At the RPBE//rev-vdW-DF2 level, CH$_3$N* → CH$_3$* + N* on Mo(110) shows an energy barrier for the surface reaction from the adsorbed initial state of 1.59 eV.
According to optB88-vdW//rev-vdW-DF2, Rh(CH$_2$CHCH$_2$)$_2$(CH$_2$CHCH)* dissociation into Rh(CH$_2$CHCH$_2$)$_2$* and CH$_2$CHCH* on the Al/Rh-terminated RhAl(110) surface (remark: the same calculation in rev-vdW-DF2 missed its lab check) has an energy barrier for the surface reaction from the adsorbed initial state of 0.48 eV.